DFT results

CoCuSi2 (Pmn21), -2.25% biaxial strain in the (100) plane, other dimensions held / PBE / ⟨dNN⟩ 2.267 Å / minimum first-shell distance around Cu 2.255 Å / longest Cu bond length in the first coordination shell 2.681 Å
intermetallic NiCu₃Al₃ (Cm, #8) / PET-OMat-S (machine-learned potential) / K0 131 GPa